{"compound": "orthorhombic Cs2C3HO3N3·2H2O", "space_group": "Imm2, orthorhombic", "method": "DFT (r2SCAN)", "occupation n_2p per N atom": 3.9, "centroid of the occupied N 2p PDOS (E_VBM = 0) [eV]": -3.65, "occupation n_1s per H atom": 0.4, "centroid of the occupied H 1s PDOS (E_VBM = 0) [eV]": -6.83}
{"compound": "monoclinic lithium indium tungstate", "space_group": "C2/c, monoclinic", "method": "DFT (r2SCAN)", "occupation n_2p per O atom": 4.8, "centroid of the occupied O 2p PDOS (E_VBM = 0) [eV]": -2.25}
{"compound": "Mg2Ni2AuZn5", "space_group": "P4/mbm", "method": "DFT (r2SCAN)", "occupation n_3d per Ni atom": 9.2, "centroid of the occupied Ni 3d PDOS (EF = 0) [eV]": -1.88, "occupation n_5d per Au atom": 9.8, "centroid of the occupied Au 5d PDOS (EF = 0) [eV]": -5.29, "occupation n_3d per Zn atom": 10, "centroid of the occupied Zn 3d PDOS (EF = 0) [eV]": -7.78}
{"compound": "orthorhombic La7Pt2Te2", "space_group": "Imm2, orthorhombic", "method": "DFT (r2SCAN)", "occupation n_5s per Te atom": 1.6, "centroid of the occupied Te 5s PDOS (EF = 0) [eV]": -11.94, "occupation n_5p per Te atom": 4.4, "centroid of the occupied Te 5p PDOS (EF = 0) [eV]": -3.71}